crystal; symmetry; system; method; remark; result
Hf3S2SeTe3; P31m; isolated sheet, 3-layer; HSE06+D3(BJ); doubtful: this k-mesh is coarse for a metal; electron affinity 4.62 eV
Sc2Pt3CuSi4; P-4m2; Co_Pt center (12-fold site), 1 of 12 replaced; r²SCAN; -; substitution energy 1.26 eV
In4Ga2AlP7; Cm; neutral Al-on-P antisite (site 3 of 7), 42-atom cell; r²SCAN; doubtful: the moment doesn't fit the electron count, so bands are partly filled on this k-mesh; "calculated widest gap near the Fermi level 1.089 eV; calculated gap between filled and empty levels 0.000 eV"
VNi3Se4; P-43m; Cr_V center, 1 of 4 replaced; AM05; -; "density of states within about 0.4 eV of the Fermi level 0.877 states/eV per atom; spin polarisation near the Fermi level -0.29 %; net spin moment of the cell 0.193 μB; largest spin moment on one atom 0.026 μB"
NaO2Cl; C2/c; (100) surface, 14.5 Å film; LDA; -; electron affinity 2.70 eV
D019 WIr3; -; Y_W center, Y doping level: 25%; LDA; -; density of states within about 0.4 eV of the Fermi level 0.472 states/eV per atom
Ba2InTe4; P21/m; In_Te^{×} center (site 2 of 3), 28-atom host supercell, chemical potentials taken from the elemental phases; SevenNet-l3i5 (machine-learned potential); -; formation energy 1.06 eV
V8Au; I4/mmm; (100) surface, 13.3 Å film; HISS; doubtful: a missing or small moment may come from starting with too little spin, or none; density of states within about 0.2 eV of the Fermi level 0.765 states/eV per atom